Calculated properties

[DFT-r2SCAN] Si, substitutional Sc atom, charge state +1, Sc relaxed off-center (remark: rough, as its electronic state depends on the k-points): d(Sc–Si) for the nearest Si atom among the neighbours of Sc and of its original site = 2.57 Å, Sc–Si distance for the 2nd nearest Si atom among the neighbors of Sc and of its initial site = 2.62 Å, interatomic distance between Sc and the 3rd through 4th nearest of the silicon atoms neighboring it or its unrelaxed position = 2.70 Å